Calculated properties

Task: estimate the r²SCAN result for BaSn2O3 in C2/c, monoclinic.
Answer: high-frequency dielectric constant 5.40, vibrational part of the static dielectric constant 12.9, index of refraction 2.32, birefringence 0.135, below-gap reflectance 0.159 and optical polarizability 17.8 Å³ per formula unit

Experimentally, MnFe2O4 (Fd-3m) has a refractive index of 2.3 (jacobsite, at 589 nm).
Task: estimate the r²SCAN+U and HSE06 result for spinel MnFe2O4 in Fd-3m.
Answer: high-frequency dielectric constant 5.33, vibrational part of the static dielectric constant 11.2, index of refraction 2.31, birefringence 0.000, below-gap reflectance 0.156 and optical polarizability 10.9 Å³ per formula unit

Q: What does HSE give for Li3AuS2 in Ibam?
A: The high-frequency dielectric constant is 4.89, the index of refraction is 2.21, the birefringence is 0.068, the below-gap reflectance is 0.142 and the optical polarizability is 13.8 Å³ per formula unit.

Task: estimate the HSE result for Ca3NF3 in Pm-3m, cubic.
Answer: high-frequency dielectric constant 2.93, index of refraction 1.71, birefringence 0.000, below-gap reflectance 0.069 and optical polarizability 10.2 Å³ per formula unit